DFT results

SnGe$_{2}$SiSe$_{8}$ (P2) by r2SCAN => m$_{e}$* 0.80 m0
FePt$_{3}$ (P4/mmm) by r2SCAN => a-axis length 3.901 Å, unit-cell edge length c 3.851 Å
hexagonal MgB$_{2}$, silver-for-magnesium substitution (AgMg), 1 in 24 by LDA => density of states within about 0.4 eV of the Fermi energy 0.217 states/eV per atom
LaRu2Sb2 (Cmme) by r2SCAN => density of states within about 0.4 eV of the Fermi energy 0.600 states/eV per atom
SnGeSi$_{5}$C (I$\bar{4}$) by HSE06 => energy relative to the composition-weighted average of Ge$_{2}$Si$_{5}$C and Sn$_{2}$Si$_{5}$C in their I$\bar{4}$ forms -16.75 meV/atom
ZrNb2Si2C5 (P3m1), B substituting for Si (site 2 of 2), 1 in 8 by r2SCAN => energy of substitution 2.61 eV
AgAl$_{8}$ (I4/mmm), (100) surface plane, 12.8 Å film by HSE06 => vacuum work function 4.20 eV
BeGeP$_{2}$ (Fdd2) by PBEsol => mean atomic volume 17.3 Å³/atom
RhPt (I4$_{1}$/amd), (110) surface plane, 8.2 Å film by HSE06 (remark: doubtful: it includes the strain energy of another functional's geometry) => γ$_{surf}$ 2.32 J m-2
Fe4Co3Ni9 (P-4m2) by PBEsol => density of states within about 0.4 eV of the Fermi energy 0.835 states/eV per atom, spin polarization near E$_{F}$ -47.06 %, polycrystalline shear modulus in the Voigt-Reuss-Hill approximation 112.8 GPa, Young's modulus (Voigt–Reuss–Hill average) 290.5 GPa, C$_{11}$ 317.2 GPa, C$_{12}$ 182.0 GPa
Sc$_{3}$NiCu$_{2}$ (Cmmm), (010) surface plane, 20.2 Å film by r2SCAN => computed E$_{g}$ 0.00 eV
Rh$_{7}$Ga (Fm$\bar{3}$m), cadmium-for-gallium substitution (CdGa), 1 in 4 by TM => density of states within about 0.4 eV of the Fermi energy 1.063 states/eV per atom